DFT results

| Compound | Space group | Theory | Magnetic moment [μB per atom] |
|---|---|---|---|
| Zr3N4 | Fd-3m | r²SCAN | 0.00 |
| MgRh2IrGaGe | Pnma | r²SCAN | 0.00 |